Calculated properties

formula & system & method & remark & ⁷¹Ga quadrupolar coupling constant C_Q [MHz] \\
\hline
InGaZnO4 (amorphous, low density, 4.75 g/cm³) & Ga atom (bonded to 4 O; 3.24 Å from the defect) at an O vacancy holding one H (charge +1; as H on metal; the missing O was bonded to 2 In, 1 Ga and 1 Zn; nearest metals Zn at 2.1 Å, Ga at 2.2 Å, In at 2.6 Å, In at 2.7 Å and Ga at 3.3 Å) & HSE06 on r2SCAN geometries & such values missed their lab check; a learned potential made the glass & -18.7 \\